r²SCAN run on polar orthorhombic (Pca21) HfO2 with Ba on 3.12% of the cation sites and compensating vacancies on 1.56% of the O sites, (001) film at 0% biaxial strain, one quasi-random Hf31BaO63 cell, lowest unconstrained path found for polarization reversal in 32 formula units (remark: not checked against measurements) finished: transition-state energy for polarization switching, relative to the initial polar state = 37.5 meV per formula unit
RPBE on rescaled rev-vdW-DF2 geometries run on Co/Si-terminated CoSi(100) slab with F substituted for one of its top-layer Si atoms, F relaxes off the site (remark: the same calculation in rev-vdW-DF2 missed its lab check on pure metals; the clean slab may be magnetic) finished: substitutional formation energy E_f (μ_F from gaseous HF minus 1/2 H2, μ_Si from bulk solid Si) = 1.68 eV
ωB97M-V//ωB97X-D3(BJ) run on gas-phase dissociative electron attachment e⁻ + SiBr(OMe)2 → SiBr(OMe)⁻ + OCH3 (remark: not checked against measurements) finished: thermochemical threshold at 0 K = 2.19 eV
ωB97X-D3(BJ) run on gaseous ReS2⁻, triplet, anion of: rhenium disulfide finished: Re(center)–S(ligand) distance = 2.124 angstrom, S–Re–S angle = 145 degrees
r2SCAN+rVV10 run on GaN(0001) with three NH2 and one NH3 per four surface Ga atoms (one adsorbate on each), band of the wag of NH2 bonded to Ga (mixed with the torsion of NH3 bonded to Ga; the 2nd highest in wavenumber of 3 such; 3 modes per cell), 1.0 nm² cell (remark: the slab has an unscreened polarization field) finished: intensity-weighted band centre (harmonic) = 636 cm-1, ω_harm (D in place of H) = 459 cm-1
PBE0-D3(BJ)//ωB97X-D3(BJ) run on gas-phase dissociation HfCl2(OMe)2 → HfCl2(OMe) + OCH3 (remark: not checked against measurements) finished: dissociation energy at 0 K = 5.06 eV
RPBE//rev-vdW-DF2 run on TaF adsorbed on the Si-terminated TaSi2(10-12) surface (remark: the same calculation in rev-vdW-DF2 missed its lab check) finished: formation energy E_f with respect to solid tantalum and gaseous HF and H2 = -1.65 eV
PBEsol run on Zn-doped rutile TiO2 with 1 Zn replacing Ti and 1 O vacancy per 12 formula units, lowest arrangement found, stress-free, space group Pm (remark: not checked against measurements) finished: wavenumber of the lowest-lying optic mode at the Brillouin-zone centre (35-atom cell, no LO–TO splitting) = 33 cm-1, highest long-wavelength optical phonon frequency (35-atom cell, no longitudinal-transverse splitting) = 852 cm-1